First-principles data

When Rh2CoPtAl4 (R-3m) is calculated with GGA-PBEsol, the density of states within about 0.2 eV of the Fermi level is 0.504 states/eV per atom, the spin polarisation near the Fermi level is 19.27 %, the largest spin moment on one atom is 0.601 μB, the shear modulus (Hill average) is 56.93 GPa, the Young's modulus (Hill average) is 156.1 GPa and the elastic constant C11 is 323.8 GPa.
When h-ZrRuP ((11-20) in-plane biaxial strain of -1%) is calculated with r²SCAN (remark: doubtful: the average over energy may be far from the value at the Fermi level itself, and can even change the other way), the density of states within about 0.2 eV of the Fermi level is 0.601 states/eV per atom.